* C1 Cr1 N1 Nb1 (P3m1, #156): DFT-PBEsol density of states within about 0.2 eV of the Fermi energy 0.235 states/eV per atom, average Fermi velocity 2.606 10⁵ m/s